Calculated properties

Q: What does HSE06 hybrid DFT give for Al on Si's site next to N on Si's site in diamond cubic Si (Fd-3m) (in its lowest form at each charge)?
A: The lowest principal value of the elastic dipole (positive if it expands the crystal) (charge -1, Fermi level at the valence band top) is -14.3 eV, the middle principal value of the elastic dipole (positive if it expands the crystal) (charge -1, Fermi level at the valence band top) is -13.4 eV and the highest principal value of the elastic dipole (positive if it expands the crystal) (charge -1, Fermi level at the valence band top) is 1.4 eV.

Q: What does LAK on r2SCAN geometries give for an In atom (bonded to 6 O; to 5 O without the defect; 2.71 Å from the defect) at interstitial H (charge +1; as a hydroxyl; nearest metals Zn at 2.4 Å, Zn at 2.5 Å, In at 2.6 Å, Ga at 2.6 Å and In at 2.7 Å) in amorphous indium gallium zinc oxide with an atomic ratio of In:Ga:Zn = 1:3:2 (remark: such values missed their lab check, which had only other elements; a learned potential made the glass)?
A: The quadrupole coupling C_Q of ¹¹⁵In is -304 MHz.

Q: What does ωB97M-V//ωB97X-D3(BJ) give for gaseous GeH(CF3) (name: hydrido(trifluoromethyl)germanium)?
A: The root-mean-square radius of the orbital emptied by vertical ionization is 1.8 Å.

Q: What does r2SCAN meta-GGA give for an O atom (bonded to 3 In and 1 Ga; 2.55 Å from the defect) at interstitial H (charge -1; as H on metal; nearest metals In at 1.8 Å, In at 2.0 Å, Ga at 2.4 Å, In at 2.9 Å and In at 3.5 Å) in non-crystalline In-Ga oxide of metal composition In:Ga = 3:1 (remark: such values missed their lab check; a learned potential made the glass; usually not the lowest form at this charge; includes a lasting rearrangement of the glass; the sign means little, as η is near 1)?
A: The quadrupole coupling C_Q of ¹⁷O is -3.95 MHz and the field-gradient asymmetry η is 0.93.

Task: estimate the harmonic transition-state theory on rev-vdW-DF2 result for the splitting of surface-bound IrI into adsorbed iridium and iodine atoms on Ir(111) (remark: this method missed its lab check on barriers).
Answer: log10 of the forward rate constant in s⁻¹ (200 °C) 8.1, log10 of the forward rate constant in s⁻¹ (300 °C) 8.8, log10 of the forward rate constant in s⁻¹ (400 °C) 9.4 and log10 of the backward rate constant in s⁻¹ (300 °C, per site at unit coverages) 10.4

Q: What does r2SCAN molecular dynamics give for the O recoil in hafnium(IV) oxide (baddeleyite-type monoclinic phase with a < b < c and β = 99°, 192-atom cell, T = 0 K, one run, primary knock-on atom bonded to 4 Hf, launched with 20.6 eV at ~3° off [001] and 50° from head-on with a bonded neighbour, aimed to miss the O atom 2.6 Å ahead by 0.2 Å) (remark: may be off, as a trajectory didn't conserve energy well)?
A: The distance of the struck atom from its site (at 27.36 fs) is 2.39 Å, the distance of the struck atom from its site (at 41.97 fs) is 2.53 Å, the distance of the struck atom from its site (at 62.26 fs) is 2.37 Å, the distance of the struck atom from its site (at 95.95 fs) is 2.37 Å, the distance of the struck atom from its site (at 140.44 fs) is 2.40 Å and the distance of the struck atom from its site (at 209.15 fs) is 2.22 Å.

Q: What does PBEsol on HSE06 geometries give for an interstitial H atom complexed with a Cl-on-C substitution in 4H-carborundum (P63mc, #186) (4H polytype, charge -1, spin 1/2, on the hexagonal site of C, about C1 symmetry, nucleus: Si with 3 C at 1.83 to 1.84 Å, 1 Cl at 2.47 Å and 2 Si at 2.64 Å, with the most spin)?
A: The net spin on the atom (in its Voronoi cell) is 0.236 electrons.

Q: What does HSE06 hybrid DFT give for an Al-on-Ca substitution in α-calcium difluoride (remark: this method missed its lab check)?
A: The highest stable charge is 1 e and the lowest stable charge is -1 e.

Q: What does DD-RSH-CAM give for an interstitial N atom in indium monoantimonide (remark: a lower state may be missing; this method missed its lab check)?
A: The highest stable charge is 1 e and the lowest stable charge is 0.00 e.

Task: estimate the scalar-relativistic r2SCAN result for an isolated neutral Si–Se atom pair (lowest-energy state found, separate α and β spatial orbitals).
Answer: net number of unpaired spins (1.1 Å apart) 0.00, net number of unpaired spins (1.2 Å apart) 0.00, net number of unpaired spins (1.3 Å apart) 0.00, net number of unpaired spins (1.4 Å apart) 0.00, net number of unpaired spins (1.5 Å apart) 0.00 and net number of unpaired spins (1.6 Å apart) 0.00

Task: estimate the r2SCAN meta-GGA result for Si3Ge in the P-4m2 structure with 4.17% As occupancy of the Si sublattice (1.5×10²¹ cm⁻³) (ordered alloy, periodic array of neutral dopants, site beside 2 Si and 2 Ge, at the undoped r2SCAN lattice, site symmetry mm2, no spin-orbit coupling) (remark: not checked against measurements; another form is close in energy, and other methods may prefer it).
Answer: Fermi level above the conduction band edge (undoped host with as many electrons in rigid bands) 0.539 eV and density of states at the Fermi level (undoped host with as many electrons in rigid bands) 7e+21 per eV per cm³

Task: estimate the a collision-limit estimate on CCSD(T)//PBE0-D3(BJ) result for the gas-phase reaction NiCl2(CO) → NiCl2 + CO (remark: not checked against measurements; a ground state's spin is unsure; the program warned about an electronic state).
Answer: log10 of an upper bound on the high-pressure rate constant in s⁻¹ (200 °C) 8.7, log10 of an upper bound on the high-pressure rate constant in s⁻¹ (300 °C) 9.9 and log10 of an upper bound on the high-pressure rate constant in s⁻¹ (400 °C) 10.8